transition-state theory on ωB97M-V//r2SCAN+rVV10 gives the etch step (*O)3Si(OH) + FNO(g) → (*O)3SiF + OH(NO)(g) (FNO replacing OH) on amorphous SiO2 with an OH coverage of 4.1 nm⁻² (at a site where one Si atom starts bonded to O at 1.59, O at 1.61, O at 1.64, O at 1.65 Å, 1.45 nm² cell) (remark: r2SCAN+rVV10 missed its lab check on barriers; a lower path may exist; one patch of a glass that a learned potential made; one site of one small amorphous model; the saddle may be that of another motion; the surface is metastable, as it has a lower form) a log10(rate/s⁻¹) per free site, from the gas at 1 Torr and 25 °C of -4.8, a log10(rate/s⁻¹) per free site, from the gas at 1 Torr and 250 °C of -2.6, a log10(rate/s⁻¹) per free site, from the gas at 1 Torr and 600 °C of -1.2, a log10 k (k in s⁻¹) at 25 °C, starting from the adsorbed state of -0.2, a log10 k (k in s⁻¹) at 250 °C, starting from the adsorbed state of 4.7 and a log10 k (k in s⁻¹) at 600 °C, starting from the adsorbed state of 7.3.
HSE gives a pair made of Zr at the Hf position and H in an interstitial position (Zr(Hf)–H(i)) in monoclinic HfO2 in P21/c, no. 14 (net spin 1 μB at charge 0 and 0 μB at charge -1, in a metastable form at charge 0) (remark: one charge is never the lowest (negative U); the host also self-traps holes; such barriers missed their lab check, and real ones can be far lower) a hole capture barrier E_b (classical, CCD, initial charge state q = -1) of 0.28 eV and a Marcus-theory energy barrier to hole capture, initial charge -1 of 0.08 eV.